r2SCAN run on Ba2FO3Tm (space group P4/nmm) finished: electron mass (in the ab plane) = 0.54 m_e, electron mass (along c) = 2.6 m_e
r2SCAN run on BiCd2NaO4 (space group I-4m2) finished: electron mass (in the ab plane) = 0.20 m_e, electron mass (along c) = 0.69 m_e